DFT results

Crystal, System, Theory, Remark, log10 of the rate constant from the adsorbed state in s⁻¹ at 250 °C
β-Si3N4(0001) with 6.0 OH and 6.0 NH per nm², "reaction N-H* + Hf(OtBu)4 → N-Hf(OtBu)3* + tBuOH (Hf(OtBu)4 = tetrakis(tert-butoxo)hafnium), 1.50 nm² cell, gas at 10 Pa", transition-state theory on ωB97M-V//r²SCAN+rVV10, r2SCAN+rVV10 missed its lab check on sticking probabilities; a higher saddle may lie on the way; the slab has a lower form; with estimated vibrations, -5.1
bare TiN(100), "reaction [C2H2N3]* + Ru(EtCp)2 → EtCp* + [C2H2N3]Ru(EtCp)* (Ru(EtCp)2 = bis(ethylcyclopentadienyl)ruthenium) at a full inhibitor layer of 1,2,4-triazole (bound by triazole → C2H2N3* + ½ H2; 5.6 per nm²), 1.78 nm² cell, gas at 10 Pa", transition-state theory on optB88-vdW//r²SCAN+rVV10, "not checked against measurements; from a constrained structure, not a true saddle; with estimated vibrations", -72.5